{"compound": "F-43m 3C-SiC with N impurities filling 3.12% of the C sites (N_N = 1.5×10²¹ cm⁻³)", "system": "neutral dopants on a regular lattice, r2SCAN cell of the dopant-free crystal, SOC off", "method": "HSE06 on r2SCAN geometries", "remark": "not checked against measurements", "change in VBM energy due to doping, with the host atom cores as reference [eV]": -0.075, "unfolded spectral weight of the valence band maximum [%]": 98, "percentage contribution of nitrogen to the valence band maximum (VBM) [%]": 1.1, "change in CBM energy due to doping, with the host atom cores as reference [eV]": -0.099, "fraction of spectral weight preserved at the conduction band edge [%]": 99, "nitrogen character of the conduction band edge [%]": 1.4}
{"compound": "InGaZnO4:Ge (R3m, 11.1% substitution on the In site, [Ge] = 1.4×10²¹ cm⁻³)", "system": "Ga/Zn layer-ordered crystal, periodic neutral dopants, pristine r2SCAN cell, no SOC", "method": "TASK on r2SCAN geometries", "remark": "not checked against measurements", "change in VBM energy due to doping, with the host atom cores as reference [eV]": 0.014, "unfolded spectral weight of the valence band maximum [%]": 98, "percentage contribution of germanium to the valence band maximum (VBM) [%]": 0.0, "change in CBM energy due to doping, with the host atom cores as reference [eV]": -0.214, "fraction of spectral weight preserved at the conduction band edge [%]": 96, "germanium character of the conduction band edge [%]": 4.4}
{"compound": "SnO2:Ta (P42/mnm, 3.12% of Sn sites, [Ta] = 8.6×10²⁰ cm⁻³)", "system": "neutral dopants on a regular lattice, r2SCAN cell of the dopant-free crystal, SOC off", "method": "r2SCAN", "remark": "not checked against measurements", "change in VBM energy due to doping, with the host atom cores as reference [eV]": -0.034, "unfolded spectral weight of the valence band maximum [%]": 98, "percentage contribution of tantalum to the valence band maximum (VBM) [%]": 0.0, "change in CBM energy due to doping, with the host atom cores as reference [eV]": 0.052, "fraction of spectral weight preserved at the conduction band edge [%]": 98, "tantalum character of the conduction band edge [%]": 0.9}
{"compound": "MoSe2 (2H polytype, P63/mmc) containing 5.0×10²⁰ Nb atoms per cm³ on 3.12% of its Mo lattice sites", "system": "periodically doped bulk layered solid, neutral dopants, cell held at the pristine r2SCAN+rVV10 size and shape, no spin-orbit interaction", "method": "r2SCAN on r2SCAN+rVV10 geometries", "remark": "not checked against measurements", "change in VBM energy due to doping, with the host atom cores as reference [eV]": 0.051, "unfolded spectral weight of the valence band maximum [%]": 97, "percentage contribution of niobium to the valence band maximum (VBM) [%]": 2.8, "change in CBM energy due to doping, with the host atom cores as reference [eV]": 0.025, "fraction of spectral weight preserved at the conduction band edge [%]": 98, "niobium character of the conduction band edge [%]": 0.6}